Computed values

formula & space group & theory & result \\
\hline
ThHf2Fe9 & R-3m & DFT (r2SCAN) & crystallographic density Dx 10.23 g/cm^3; decomposition energy (negative if stable) 5 meV/atom; crystal binding energy relative to isolated atoms 5.18 eV per atom; electronic density of states at the Fermi level N(EF) 0.55 per eV per atom \\
Ca3Pd2Ga2 & Pbcm & DFT (r2SCAN) & crystallographic density Dx 4.97 g/cm^3; decomposition energy (negative if stable) -20 meV/atom; crystal binding energy relative to isolated atoms 3.62 eV per atom; electronic density of states at the Fermi level N(EF) 0.41 per eV per atom \\
Y4CoCu3 & Pm & DFT (r2SCAN) & crystallographic density Dx 5.92 g/cm^3; decomposition energy (negative if stable) 25 meV/atom; crystal binding energy relative to isolated atoms 4.30 eV per atom; electronic density of states at the Fermi level N(EF) 0.69 per eV per atom \\
Y6C2N & C2/m & optB86b-vdW & crystallographic density Dx 4.84 g/cm^3 \\
TiCrAs2 & P-3m1 & DFT (r2SCAN) & crystallographic density Dx 6.08 g/cm^3; decomposition energy (negative if stable) -2 meV/atom; crystal binding energy relative to isolated atoms 4.21 eV per atom; electronic density of states at the Fermi level N(EF) 0.36 per eV per atom \\
Y3GaN2 & P6_3/mmc & DFT (r2SCAN) & crystallographic density Dx 5.59 g/cm^3; decomposition energy (negative if stable) 117 meV/atom; crystal binding energy relative to isolated atoms 5.57 eV per atom; electronic density of states at the Fermi level N(EF) 0.33 per eV per atom \\
La4Re6O19 & I23 & DFT (r2SCAN) & crystallographic density Dx 8.85 g/cm^3; decomposition energy (negative if stable) -11 meV/atom; crystal binding energy relative to isolated atoms 6.43 eV per atom; electronic density of states at the Fermi level N(EF) 0.09 per eV per atom \\
TaW7 & P4/mmm & r2SCAN+rVV10 & crystallographic density Dx 19.08 g/cm^3; decomposition energy (negative if stable) 0 meV/atom; crystal binding energy relative to isolated atoms 8.45 eV per atom; electronic density of states at the Fermi level N(EF) 0.31 per eV per atom \\
NaLaSe2 & R-3m & DFT (r2SCAN) & crystallographic density Dx 4.66 g/cm^3; decomposition energy (negative if stable) -61 meV/atom; crystal binding energy relative to isolated atoms 4.55 eV per atom \\
RbGdW2O8 & C2/c & r2SCAN+U & crystallographic density Dx 7.51 g/cm^3; decomposition energy (negative if stable) -42 meV/atom \\
AgHg2AlTe4 & I-42m & DFT (r2SCAN) & crystallographic density Dx 6.59 g/cm^3; decomposition energy (negative if stable) 2 meV/atom; crystal binding energy relative to isolated atoms 2.37 eV per atom \\
TaVW & Imma & r2SCAN+rVV10 & crystallographic density Dx 14.42 g/cm^3; decomposition energy (negative if stable) 15 meV/atom; crystal binding energy relative to isolated atoms 7.36 eV per atom; electronic density of states at the Fermi level N(EF) 0.44 per eV per atom \\
Li2CdGeO4 & Pmn2_1 & r2SCAN+rVV10 & crystallographic density Dx 4.77 g/cm^3; decomposition energy (negative if stable) -2 meV/atom; crystal binding energy relative to isolated atoms 4.47 eV per atom \\
Ga4V2O9 & C2/m & r2SCAN+U & crystallographic density Dx 5.40 g/cm^3; decomposition energy (negative if stable) 5 meV/atom \\
chalcopyrite BeSnAs2 & - & DFT (r2SCAN) & crystallographic density Dx 5.18 g/cm^3; decomposition energy (negative if stable) -72 meV/atom \\
Mg2Ag6In & P4_2/mnm & DFT (PBEsol) & crystallographic density Dx 8.54 g/cm^3; decomposition energy (negative if stable) 8 meV/atom; electronic density of states at the Fermi level N(EF) 0.29 per eV per atom \\
Hf2TiN & Cmmm & DFT (r2SCAN) & crystallographic density Dx 10.61 g/cm^3; decomposition energy (negative if stable) 186 meV/atom; crystal binding energy relative to isolated atoms 6.45 eV per atom; electronic density of states at the Fermi level N(EF) 0.57 per eV per atom \\
double perovskite La2CuIrO6 & P2_1/c & DFT (r2SCAN) & crystallographic density Dx 8.32 g/cm^3; decomposition energy (negative if stable) 22 meV/atom; crystal binding energy relative to isolated atoms 5.89 eV per atom; electronic density of states at the Fermi level N(EF) 0.19 per eV per atom \\
Ag2Ga2TeS3 & C2 & r2SCAN+rVV10 & crystallographic density Dx 5.19 g/cm^3; decomposition energy (negative if stable) 24 meV/atom; crystal binding energy relative to isolated atoms 3.54 eV per atom \\
Sr2CrTaO6 & Fm-3m & DFT (r2SCAN) & crystallographic density Dx 6.83 g/cm^3; decomposition energy (negative if stable) -63 meV/atom; crystal binding energy relative to isolated atoms 6.36 eV per atom \\
Bi6RuO12 & R-3 & DFT (r2SCAN) & crystallographic density Dx 9.02 g/cm^3; decomposition energy (negative if stable) 25 meV/atom; crystal binding energy relative to isolated atoms 4.03 eV per atom; electronic density of states at the Fermi level N(EF) 0.23 per eV per atom \\
Na3CdIn & P21/m & DFT (r2SCAN) & crystallographic density Dx 3.82 g/cm^3; decomposition energy (negative if stable) 10 meV/atom; crystal binding energy relative to isolated atoms 1.49 eV per atom; electronic density of states at the Fermi level N(EF) 0.30 per eV per atom \\
ruthenium trioxide & P6_322 & DFT (r2SCAN) & crystallographic density Dx 5.91 g/cm^3; decomposition energy (negative if stable) 77 meV/atom; crystal binding energy relative to isolated atoms 4.51 eV per atom; electronic density of states at the Fermi level N(EF) 0.33 per eV per atom \\
NaBa2O & Cmme & rev-vdW-DF2 & crystallographic density Dx 3.05 g/cm^3; decomposition energy (negative if stable) -10 meV/atom; electronic density of states at the Fermi level N(EF) 0.51 per eV per atom \\